formula & system & functional & remark & ⁶⁷Zn NMR quadrupolar coupling parameter C_Q [MHz] \\
\hline
low-density a-InGaZnO4 model with ρ = 5.24 g·cm⁻³ & Zn atom (bonded to 4 O; to 5 O without the defect; 3.90 Å from the defect) at an O vacancy holding two H (charge +2; as one H on metal and a hydroxyl; the missing O was bonded to 2 Ga and 1 Zn; nearest metals Ga at 1.9 Å, Ga at 1.9 Å, Zn at 2.6 Å, In at 3.6 Å and Ga at 3.8 Å) & LAK on r²SCAN geometries & such values missed their lab check; a learned potential made the glass & 23.9 \\